Simulation summary

## zinc lead oxide (ZnPbO₂) (P4mm, no. 99)
DFT (LDA) results
remark: doubtful: it includes the strain energy of another functional's geometry
ΔEf: -1.25 eV per atom

## C₄GeSi₄Sn (P3m1, no. 156)
AM05 results
remark: doubtful: it includes the strain energy of another functional's geometry
ΔEf: 0.28 eV per atom

## C₃GeSi₄ (Pmm2, no. 25)
rev-vdW-DF2 results
ΔEf: 0.30 eV per atom

## titanium tungsten niobium carbide (TiW₂NbC₄) (Pmm2, no. 25)
MACE-MPA-0 (machine-learned potential) results
ΔEf: -0.22 eV per atom

## tantalum hafnium selenide (TaHfSe₄) (P2/m, no. 10)
PBE+D3(BJ) results
ΔEf: -1.04 eV per atom

## CNNb₂ (P3m1, no. 156)
PET-OMat-S (machine-learned potential) results
ΔEf: -0.78 eV per atom

## indium aluminum nitride (InAl₃N₄) (Pm, no. 6)
rSCAN results
remark: doubtful: it includes the strain energy of another functional's geometry
ΔEf: -1.18 eV per atom

## Ga7AlP3As5 (Cm)
PBE+D3(BJ) results
remark: doubtful: it includes the strain energy of another functional's geometry
ΔEf: -0.34 eV per atom

## CoGePtSi (Pm, no. 6)
DFT (PBE) results
ΔEf: -0.45 eV per atom

## intermetallic La₂MoFePb₂ (P-4m2, no. 115)
SevenNet-0 (machine-learned potential) results
ΔEf: -0.02 eV per atom

## AsS₃Sb₃ (R3m, no. 160)
MACE-MPA-0 (machine-learned potential) results
ΔEf: -0.09 eV per atom

## BCLa (I4mm, no. 107)
PET-OMat-S (machine-learned potential) results
ΔEf: 0.10 eV per atom

## sodium titanium molybdenum oxide (Na₂TiMoO₆) (R3, no. 146)
rSCAN results
remark: doubtful: it includes the strain energy of another functional's geometry
ΔEf: -2.57 eV per atom

## AsNPbZr (P3m1, no. 156)
DFT (PBEsol) results
remark: doubtful: it includes the strain energy of another functional's geometry
ΔEf: -0.51 eV per atom

## LiYAuP2 (Pmmm)
PBEsol+SOC results
remark: doubtful: it includes the strain energy of another functional's geometry
ΔEf: -0.81 eV per atom

## scandium indium aluminum nitride (Sc₂InAl₂N₅) (R-3m, no. 166)
PET-OMat-S (machine-learned potential) results
ΔEf: -1.12 eV per atom

## potassium silver telluride (K₅AgTe₃) (P-62m, no. 189)
DFT (LDA) results
remark: doubtful: it includes the strain energy of another functional's geometry
ΔEf: -0.81 eV per atom

## intermetallic K₃Li₃Bi₂ (P-6m2, no. 187)
DFT (PBEsol) results
ΔEf: -0.30 eV per atom

## titanium dioxide (TiO₂) (Fd-3m, no. 227)
DFT (PBE) results
ΔEf: -2.98 eV per atom
experiment: TiO2 (rutile, P42/mnm): formation enthalpy = -945 kJ/mol (298 K)

## ZrTi2VSi4 (Pmm2)
BLYP results
remark: doubtful: it includes the strain energy of another functional's geometry
ΔEf: -0.21 eV per atom

## CuInSSe (Cc, no. 9)
SevenNet-0 (machine-learned potential) results
ΔEf: -0.47 eV per atom

## Ag₂AsPPb (P4mm, no. 99)
DFT (LDA) results
ΔEf: 0.28 eV per atom

## PbGe (I-4m2)
DFT (PBE) results
remark: doubtful: it includes the strain energy of another functional's geometry
ΔEf: 0.31 eV per atom

## rock-salt SiC (Fm-3m)
optB88-vdW results
remark: doubtful: it includes the strain energy of another functional's geometry
ΔEf: 0.56 eV per atom
experiment: SiC (phase not stated): formation enthalpy = -65.3 kJ/mol (298 K)